We ran GFN1-xTB (tight binding) on B3 AlP (uniaxially strained by +1.5% along [001]) and found that its E_strain is 1.032 meV/atom and its axial stress under uniaxial loading (tensile positive) is 1.031 GPa. When MnCoNi in P3m1 (+3% biaxial strain in the (0001) plane) is calculated with MACE-MPA-0 (machine-learned potential), the E_strain is 16.11 meV/atom and the average in-plane stress (tensile positive) is 6.946 GPa. When tetragonal Cu2NF in P-4m2, No. 115 (uniaxially strained by +1.2% along [110]) is calculated with SevenNet-0 (machine-learned potential), the E_strain is -0.004 meV/atom and the axial stress under uniaxial loading (tensile positive) is -0.034 GPa. We ran DFT-PBEsol on rhombohedral ordered Ge0.25Si0.75 in R3m, No. 160 ((0001) plane strained biaxially by +3%) and found that its E_strain is 22.30 meV/atom and its average in-plane stress (tensile positive) is 5.373 GPa. We ran DFT-PBE on tetragonal ordered Mg0.25Zn0.75O in I-42m, No. 121 ((100) plane strained biaxially by -0.75%) and found that its E_strain is 0.496 meV/atom and its average in-plane stress (tensile positive) is -0.777 GPa. When monoclinic ordered Hf0.5Zr0.25Ti0.25O2 in Pm, No. 6 ((010) plane strained biaxially by +1.5%) is calculated with SevenNet-0+D3(BJ) (machine-learned potential), the E_strain is 4.424 meV/atom and the average in-plane stress (tensile positive) is 4.089 GPa. When a 2D sheet of ordered Sn0.5Si0.5S0.5Se1.5 (strained +1.2% along both in-plane axes) is calculated with DFT-r2SCAN, the E_strain is 3.428 meV/atom and the average in-plane stress (tensile positive) is 1.215 N/m. We ran DFT-PBE on a 2D sheet of GeAsSe (uniaxial strain ε_yy = +1%, y in-plane and ⊥ shortest lattice vector) and found that its E_strain is 0.282 meV/atom and its uniaxial stress (tension positive) is 0.247 N/m. We ran DFT-PBEsol on trigonal ordered Ga0.5Al0.5N in P3m1, No. 156 (uniaxially strained by +2% along [11-20]) and found that its E_strain is 3.941 meV/atom and its axial stress under uniaxial loading (tensile positive) is 5.830 GPa. We ran DFT-PBEsol on tetragonal perovskite SrZrO3 (+2.4% equibiaxial strain in (001), other strain components zero) and found that its E_strain is 15.20 meV/atom and its average in-plane stress (tensile positive) is 7.316 GPa. When monoclinic SnPtS4 in C2/m, No. 12 ((100) plane strained biaxially by -1%) is calculated with MACE-MPA-0+D3(BJ) (machine-learned potential), the E_strain is 2.205 meV/atom and the average in-plane stress (tensile positive) is -1.706 GPa. When tetragonal Cs2PbSnI6 in P4/m, No. 83 ((001) plane strained biaxially by -2%) is calculated with DFT-PBEsol, the E_strain is 4.232 meV/atom and the average in-plane stress (tensile positive) is -0.749 GPa.